Simulation summary

orthorhombic TlU2Se6 (space group Immm, #71) was studied in r2SCAN+rVV10, where its PDOS(EF) of thallium 6s orbitals per eV per atom of Tl equals 0.001, its PDOS(EF) of thallium 6p orbitals per eV per atom of Tl equals 0.002, its PDOS(EF) of uranium 6d orbitals per eV per atom of U equals 0.015, its PDOS(EF) of uranium 5f orbitals per eV per atom of U equals 0.33 and its PDOS(EF) of selenium 4p orbitals per eV per atom of Se equals 0.082.

Within DFT (r2SCAN), tetragonal Rh4In3Ga (space group P4/mmm, #123) is found to have a CIELAB lightness L* of 75, a CIELAB red-green coordinate a* of 0.00, a b* of 2 and a CIELAB chroma C* of 2.

Within DFT (r2SCAN), tetragonal MoRh4Pt4 (space group I4/mmm, #139) is found to have a bulk modulus B of 284 GPa.

tetragonal Sr3PbTe4 (space group P4/mmm, #123) was studied in r2SCAN+rVV10, where its energy offset between the first and second valence bands equals 0.46 eV.

triclinic Cu4W3MoO16 (space group P1, #1) was studied in DFT (r2SCAN), where its volume per atom equals 11.1 Å³ per atom.

trigonal Sr9In3N2 (space group P-3m1, #164) was studied in DFT (r2SCAN), where its logarithmic volume derivative of the magnetic moment equals 0.09 and its B equals 29.3 GPa.

Within DFT (r2SCAN), orthorhombic Mg3Rh3Ga (space group Cmmm, #65) is found to have a DOS at EF of 0.28 per eV per atom.

orthorhombic Ti3Rh (space group Immm, #71) was studied in DFT (r2SCAN), where its PDOS(EF) of titanium 3d orbitals per eV per atom of Ti equals 0.85 and its PDOS(EF) of rhodium 4d orbitals per eV per atom of Rh equals 0.27.

tetragonal CaZn2MnF8 (space group I-4, #82) was studied in r2SCAN+U, where its first-neighbor distance r(Zn–F) equals 1.93 Å, its first-neighbor distance r(Mn–F) equals 2.22 Å and its first-neighbor distance r(Ca–F) equals 2.29 Å.

rhombohedral MgPt6Al8 (space group R-3, #148) was studied in DFT (r2SCAN), where its shear elastic modulus equals 77.0 GPa, its Young modulus equals 199 GPa, its Poisson's ratio equals 0.29, its crystal density equals 9.66 g/cm^3, its B equals 157 GPa and its AU equals 0.09.

Within r2SCAN+rVV10, monoclinic Ba2LaIn2Bi4 (space group C2/m, #12) is found to have an absorption cross section per unit volume of a small sphere in water from 400 to 700 nm of 11 μm²/μm³ and an absorption cross section per unit volume of a small sphere in water from 700 to 1350 nm of 4.8 μm²/μm³.

Within DFT (r2SCAN), cubic Ti3RhAl2C (space group Fd-3m, #227) is found to have an unscreened Drude plasma energy of 1.63 eV, a lowest plasmon energy of 18.48 eV, a fraction of incident sunlight absorbed by an opaque specimen of 45 %, a visible light transmittance of a 10 nm film of 28 % and an interband ε2 averaged over 800–2500 nm of 42.